{"formula": "CsHgScSe3", "sg": "P3m1", "case": "gap: HSE06, wavelength: 2000, thickness: 500", "xc": "an independent-particle absorption spectrum (r2SCAN, shifted to HSE06's gap)", "calculated blueshift of the optical absorption onset from the electronic band gap [eV]": 0.04, "optical constant n at 2000 nm": 2.60, "optical anisotropy Δn (2000 nm)": 0.001}